Simulation summary

Crystal, Symmetry, System, Method, Remark, Substitution energy [eV]
PtTi2ZrSi4, #6, "Au-on-Pt substitution (Au_Pt), 1 out of 4", PET-OMAD-S (machine-learned potential), -, 1.30
AgBa2O3, #71, "C-on-O substitution (C_O) (next to 2 Ag), 1 out of 15", r2SCAN+D3(BJ), doubtful: it includes the strain energy of another functional's geometry, 7.16
hP12-WB2, P63/mmc, "Ta substituting for W, 1 in 16", DFT-PBEsol, -, -1.06
SnSi4, Imm2, "Sb substituting for Sn, 1 in 10", OFR2, doubtful: it includes the strain energy of another functional's geometry, 0.62
beta-iron disilicide, -, "Ti-on-Fe substitution (Ti_Fe) (site 2 of 2), 1 out of 8", AM05, doubtful: it includes the strain energy of another functional's geometry, 2.28
TaNb3AsP3, Cm, "Ge substituting for P (site 5 of 6), 1 in 12", r2SCAN+SOC, doubtful: it includes the strain energy of another functional's geometry, 1.88
HgMg3S4, #65, "As-on-S substitution (As_S) (next to 2 Hg and 4 Mg), 1 out of 16", DFT-HSE06, doubtful: it includes the strain energy of another functional's geometry, 2.64
Ga2S2Te, I41md, "Br substituting for Te, 1 in 6", DFT (LDA), doubtful: it includes the strain energy of another functional's geometry, 0.26
Al3GaFe4, #47, "Ni-on-Fe substitution (Ni_Fe) (next to 6 Al and 2 Ga), 1 out of 16", MACE-MPA-0 (machine-learned potential), -, -0.79
Sc3Sb2Te, #12, "Sn-on-Sb substitution (Sn_Sb), 1 out of 10", DFT-r2SCAN, -, 0.84
ε-Al8Fe5, -, "Sb-on-Al substitution (Sb_Al) (12-fold site), 1 out of 16", SevenNet-0 (machine-learned potential), -, 1.43
Pt2Ge, #157, "Be-on-Ge substitution (Be_Ge) (site 1 of 2), 1 out of 9", DFT-PBEsol, -, -0.23
CaSr5O6, #12, "P-on-O substitution (P_O) (site 2 of 2), 1 out of 24", DFT-HSE06, -, 6.40
CaC6, #194, "Zr-on-Ca substitution (Zr_Ca), 1 out of 8", AM05, doubtful: it includes the strain energy of another functional's geometry, 1.13
Ba4SeTe3, Pmmm, "Sb substituting for Te (site 2 of 2), 1 in 12", TM, doubtful: it includes the strain energy of another functional's geometry, 2.66
CuPd6Pt, #123, "Ag-on-Cu substitution (Ag_Cu), 1 out of 4", DFT-PBEsol, -, 0.26
AlIn3P3Sb, #6, "Bi-on-Sb substitution (Bi_Sb), 1 out of 4", r2SCAN+D4, -, 0.62
Mg2SeTe, Cm, "Sb substituting for Se (site 2 of 2), 1 in 12", PET-OMat-S+D3(BJ) (machine-learned potential), -, 2.88
SnSb2Te4, #166, "Ir-on-Sb substitution (Ir_Sb), 1 out of 8", r2SCAN+rVV10, -, 0.53
L12 Pt3In, Pm-3m, "Zn substituting for Pt, 1 in 24", SevenNet-l3i5 (machine-learned potential), -, -0.55
LaCo3CuC, P6/mmm, "N substituting for C, 1 in 6", DFT-HSE06, -, 0.14
HfNbTi2O8, Pmm2, "N substituting for O (site 8 of 8), 1 in 16", DFT-HSE06, -, 2.81
GaPSe4, P-42c, "Sb substituting for Se, 1 in 32", r2SCAN+D3(BJ), -, 1.49
Hf4SnS7Se3, P3m1, "Bi substituting for Hf (site 3 of 4), 1 in 12", MACE-MPA-0+D3(BJ) (machine-learned potential), -, 4.56
SnRhMg2, #194, "Ni-on-Rh substitution (Ni_Rh), 1 out of 8", MACE-MPA-0 (machine-learned potential), -, 0.87
BiPd5Se, #123, "Ge-on-Bi substitution (Ge_Bi), 1 out of 4", DFT-HSE06, doubtful: it includes the strain energy of another functional's geometry, -0.03
Bi2Ag2Ba, #2, "Pb-on-Ag substitution (Pb_Ag) (6-fold site), 1 out of 12", DFT (LDA), doubtful: it includes the strain energy of another functional's geometry, 0.55
AgY2Mg, #225, "Cu-on-Ag substitution (Cu_Ag), 1 out of 8", DFT-HSE06, -, 0.40
A-type Y2O3, P-3m1, "Ba substituting for Y, 1 in 18", DFT-r2SCAN, -, 5.67
GaCu2Zr, #194, "Ti-on-Zr substitution (Ti_Zr), 1 out of 8", r2SCAN+SOC, -, 0.63
SnGaAg2Se4, #82, "Li-on-Ag substitution (Li_Ag) (site 1 of 2), 1 out of 10", DFT-PBEsol, -, -1.79
Hg2Cd3STe4, #1, "Al-on-Cd substitution (Al_Cd) (next to 4 Te), 1 out of 9", DFT-HSE06, doubtful, 0.62